VCoSi [P-62m] by SCAN → density of states N(E) averaged over approximately E_F ± 0.2 eV 0.738 states/eV per atom, spin polarization near the Fermi level 23.53 %, largest atomic spin magnetic moment 1.001 μ_B
CaGa2Al2 [P4/nmm] by r2SCAN+SOC → density of states N(E) averaged over approximately E_F ± 0.2 eV 0.197 states/eV per atom
ZrMoNiSi₃ [Amm2, #38], on the lattice of ZrHfNiSi3 by DFT (r2SCAN) → density of states N(E) averaged over approximately E_F ± 0.2 eV 0.497 states/eV per atom
MoAlO₄ [Cmmm, #65] by DFT (LDA) → density of states N(E) averaged over approximately E_F ± 0.2 eV 0.225 states/eV per atom
ZrTaGa [P4/nmm] by WC → density of states N(E) averaged over approximately E_F ± 0.2 eV 0.818 states/eV per atom
palladium monogermanide (PdGe) [R-3m, #166] by WC → density of states N(E) averaged over approximately E_F ± 0.2 eV 0.418 states/eV per atom, average Fermi velocity 8.751 10⁵ m/s
MgLaCuZn [F-43m, #216] by N12-SX → density of states N(E) averaged over approximately E_F ± 0.2 eV 0.379 states/eV per atom, average Fermi velocity 5.164 10⁵ m/s
hexagonal WC [P-6m2], +3% biaxial strain in the (11-20) plane by DFT (r2SCAN) → density of states N(E) averaged over approximately E_F ± 0.2 eV 0.122 states/eV per atom, ΔE vs. the undeformed cell 51.25 meV atom⁻¹, average of the two in-plane principal stresses (tension taken as positive) 25.30 GPa
CaPdLiZn [R3m, #160] by DFT (r2SCAN) → density of states N(E) averaged over approximately E_F ± 0.2 eV 0.435 states/eV per atom, average Fermi velocity 6.700 10⁵ m/s, Drude plasma energy ħω_p averaged over directions 5.563 eV, ħω_p,ab 5.953 eV, unscreened plasma frequency along c 4.685 eV, ρ × λ (directional average) 12.29 10⁻¹⁶ Ω m²
PtVTe₃S [P3m1, #156] by HSE06+D3(BJ) → density of states N(E) averaged over approximately E_F ± 0.2 eV 0.279 states/eV per atom, spin polarization near the Fermi level 12.75 %, largest atomic spin magnetic moment 1.913 μ_B
BaIrRhO₆ [P312, #149], -0.5% uniaxial strain along [0001] by DFT-PBEsol → density of states N(E) averaged over approximately E_F ± 0.2 eV 0.657 states/eV per atom, ΔE vs. the undeformed cell 0.088 meV atom⁻¹, uniaxial stress σ (positive in tension) -0.375 GPa
SrZnAg [P-6m2] by WC → density of states N(E) averaged over approximately E_F ± 0.2 eV 0.568 states/eV per atom, average Fermi velocity 6.288 10⁵ m/s
LaMnFeSi₂ [I-4m2, #119] by PBEsol+SOC → density of states N(E) averaged over approximately E_F ± 0.2 eV 0.555 states/eV per atom, largest atomic spin magnetic moment 2.900 μ_B, largest orbital moment magnitude on any atom 0.028 μ_B
SrPtAs [P6₃/mmc, #194] by GAM → density of states N(E) averaged over approximately E_F ± 0.2 eV 0.709 states/eV per atom
YZrC₂ [P4/mmm, #123] by DFT (r2SCAN) → density of states N(E) averaged over approximately E_F ± 0.2 eV 0.439 states/eV per atom, average Fermi velocity 6.190 10⁵ m/s, Drude plasma energy ħω_p averaged over directions 5.775 eV, ħω_p,ab 5.822 eV, unscreened plasma frequency along c 5.681 eV, ρ × λ (directional average) 9.771 10⁻¹⁶ Ω m²
Ti2PdSi2 [Immm] by DFT-PBEsol → density of states N(E) averaged over approximately E_F ± 0.2 eV 0.732 states/eV per atom, isotropic shear modulus μ (Hill approximation) 93.11 GPa, Hill-averaged Young's modulus 235.5 GPa, ν_H 0.265, longitudinal sound velocity v_l (polycrystalline) 7.060 km/s, isotropic aggregate V_S 3.993 km/s
CrPt [P4/mmm, #123] by PBEsol+SOC (remark: not the ground state) → density of states N(E) averaged over approximately E_F ± 0.2 eV 1.063 states/eV per atom, largest atomic spin magnetic moment 0.833 μ_B, largest orbital moment magnitude on any atom 0.013 μ_B [experimental value: CrPt (CuAu (L1_0) type, P4/mmm): ordered moment = 2.24 μB (for Cr, 298 K, neutron diffraction)]
ZrMoSi₆ [P4/mmm, #123], on the lattice of ZrMoAl6 by DFT-PBEsol → density of states N(E) averaged over approximately E_F ± 0.2 eV 0.686 states/eV per atom, spin polarization near the Fermi level -5.16 %, largest atomic spin magnetic moment 0.356 μ_B
Mg4RhPd2Au [R-3m] by TM → density of states N(E) averaged over approximately E_F ± 0.2 eV 0.427 states/eV per atom
TaMoRhPt [Pmmm, #47] by r2SCAN+rVV10 → density of states N(E) averaged over approximately E_F ± 0.2 eV 0.463 states/eV per atom, average Fermi velocity 6.439 10⁵ m/s
BaAuSi [P-6m2, #187] by HSEsol → density of states N(E) averaged over approximately E_F ± 0.2 eV 0.590 states/eV per atom, average Fermi velocity 5.072 10⁵ m/s
SrRh₂Ge₂ [I4/mmm, #139] by BLYP → density of states N(E) averaged over approximately E_F ± 0.2 eV 0.322 states/eV per atom
gallium telluride (GaTe) [R-3m, #166], +1.5% uniaxial strain along [11-20] by rev-vdW-DF2 → density of states N(E) averaged over approximately E_F ± 0.2 eV 0.018 states/eV per atom
MgAg₆Al [P-6m2, #187] by DFT-PBEsol → density of states N(E) averaged over approximately E_F ± 0.2 eV 0.322 states/eV per atom
hexagonal molybdenum phosphide, +2.4% uniaxial strain along [1-100] by DFT-PBEsol → density of states N(E) averaged over approximately E_F ± 0.2 eV 0.412 states/eV per atom, average Fermi velocity 5.964 10⁵ m/s, ΔE vs. the undeformed cell 6.876 meV atom⁻¹, uniaxial stress σ (positive in tension) 6.629 GPa
Nb₂Mo [Cmcm, #63] by HSEsol+SOC → density of states N(E) averaged over approximately E_F ± 0.2 eV 0.638 states/eV per atom
Y2CuAgSn [Amm2], at 6 GPa by r2SCAN+SOC → density of states N(E) averaged over approximately E_F ± 0.2 eV 0.660 states/eV per atom
TiAu [P4/mmm, #123] by LDA (VWN) → density of states N(E) averaged over approximately E_F ± 0.2 eV 1.260 states/eV per atom, average Fermi velocity 4.165 10⁵ m/s
WRuAl₂ [Amm2, #38], on the lattice of WRuIr2 by r2SCAN+SOC → density of states N(E) averaged over approximately E_F ± 0.2 eV 0.680 states/eV per atom
B19 VPt, +4.5% uniaxial strain along [001], other dimensions held by rVV10 → density of states N(E) averaged over approximately E_F ± 0.2 eV 1.165 states/eV per atom, average Fermi velocity 2.831 10⁵ m/s, ΔE vs. the undeformed cell 29.58 meV atom⁻¹, uniaxial stress σ (positive in tension) 14.12 GPa
In₃AlSb₂As₂ [R3m, #160] by DFT-PBEsol → density of states N(E) averaged over approximately E_F ± 0.2 eV 0.039 states/eV per atom
Heusler HfCo₂Ga, -3% uniaxial strain along [111], other dimensions held by DFT-PBEsol → density of states N(E) averaged over approximately E_F ± 0.2 eV 0.466 states/eV per atom, average Fermi velocity 3.303 10⁵ m/s, spin polarization near the Fermi level 49.84 %, largest atomic spin magnetic moment 0.542 μ_B, ΔE vs. the undeformed cell 13.32 meV atom⁻¹, uniaxial stress σ (positive in tension) -11.29 GPa